First-principles data

Q: What does r²SCAN give for In₄BNSb₄ (R3m)?
A: The volume is 27.4 Å³/atom.